Computed values

Ga2Pt3Tm in No. 194, (11-20) slab / r2SCAN meta-GGA / WF 4.5 eV
bismutocolumbite (NbBiO4), (010) slab / band alignment in G0W0 (on r2SCAN's bands) (remark: about 2.0 eV more on a face of like energy) / G0W0 ionization potential 6.19 eV / EA (G0W0, most stable surface) 1.72 eV
Fe5Ge in No. 164, (11-20) slab / r2SCAN meta-GGA / γ_surf 2.0 J m-2
Tb2Ni2Al in Immm, (013) surface, no spin / r2SCAN meta-GGA / γ_surf 1.4 J m-2
CrFeSr2AsO3 in No. 129, (001) slab / r2SCAN meta-GGA / γ_surf 1.2 J m-2
pyrite-type SiN2 / r2SCAN meta-GGA / formation energy per atom -0.6 eV atom⁻¹
CaCu2S2 in P-3m1, neutral Cu vacancy / r2SCAN meta-GGA / ΔM_tot per vacancy 0.00 Bohr magnetons
Al11NiTi4 in No. 99 / r2SCAN meta-GGA / mean atomic volume 15 Å3/atom